According to r2SCAN, the 193Ir Mössbauer resonance in IrPt$_2$ (P-3m1) has an Ir Mössbauer isomer shift with respect to iridium metal of -0.37 mm/s. According to r2SCAN, the 193Ir Mössbauer spectrum of TiVIr2 (Cmcm) has an Ir Mössbauer isomer shift with respect to iridium metal of 1.21 mm/s.